First-principles data

r2SCAN+D3(BJ) gives SiGe3S4 (Cm) an energy of mixing from SiS and GeS in the Cmc21 structure of -0.150 meV/atom.

HSE06+D3(BJ) gives ordered Si0.5Ge0.5S (Cm) an energy of mixing from SiS and GeS in the Cmc21 structure of 10.30 meV/atom.